Calculated properties

When Ga<sub>7</sub>P<sub>6</sub>Sb (Cm) is calculated with BEEF-vdW (remark: doubtful), the hole effective mass (harmonic mean over directions) is 0.309 mₑ.
We ran DFT (r2SCAN) on In<sub>3</sub>AlP<sub>3</sub>As (P3m1) (-1.5% biaxial strain in the (0001) plane) and found that its hole effective mass (harmonic mean over directions) is 0.225 mₑ, its energy relative to the unstrained structure is 5.495 meV/atom and its mean biaxial stress (tension positive) is -2.377 GPa.
We ran DFT (r2SCAN) on CsRb<sub>2</sub>MnO<sub>4</sub> (I-42m) (remark: doubtful) and found that its hole effective mass (harmonic mean over directions) is 5.202 mₑ.
When TiSi<sub>2</sub>O<sub>6</sub> (C2) (+3.6% uniaxial strain along [010]) is calculated with DFT-LDA (remark: doubtful), the hole effective mass (harmonic mean over directions) is 2.485 mₑ.